| formula | space group | case | method | remark | result |
|---|---|---|---|---|---|
| AlGaN2 | P3m1, no. 156 | - | DFT (LDA) | - | cell length a 3.124 Å; cell length c 5.061 Å |
| AlTaO4 (110) surface | C2/m, no. 12 | 10.9 Å film | DFT (LDA) | doubtful: it includes the strain energy of another functional's geometry | surface energy σ 1.27 J m⁻² |
| rock-salt CaSe | Fm-3m | Te substituting for Se, 1 in 16 | PET-OMat-S (machine-learned potential) | - | ΔE_sub 0.94 eV |
| Cu3Zr2Zn | P-3m1, no. 164 | - | SevenNet-0 (machine-learned potential) | - | highest zone-center phonon frequency of the computed cell 200.0 cm^-1; formation energy referenced to the Pm-3m phases of CuZr and CuZn -55.89 meV/atom |
| osbornite (TiN) | - | (110) slab, 7.4 Å film | DFT-PBEsol | - | mean nearest-neighbour (NN) spacing 2.011 Å; film thickness t from the outermost nuclear positions 5.882 Å; shortest nearest-neighbor distance 1.966 Å |
| LiTiO2 | I4_1/amd, no. 141 | neutral interstitial C (C_i), 32-atom cell, from the pure elements | DFT-r2SCAN | doubtful: it includes the strain energy of another functional's geometry | ΔEf 4.81 eV |
| AgCu5Sn2 | Pmm2, no. 25 | Li substituting for Ag (LiAg), 1 in 4 | DFT-r2SCAN | - | cell length a 4.327 Å; unit-cell parameter b 5.732 Å; cell length c 4.769 Å; average distance from the dopant site to its 12 nearest neighbors 2.826 Å; ΔV/V (per-atom volumes) -0.836 % |
| CrFeAs (001) surface | P4/nmm, no. 129 | 11.7 Å film | SevenNet-0 (machine-learned potential) | - | surface energy σ 0.93 J m⁻² |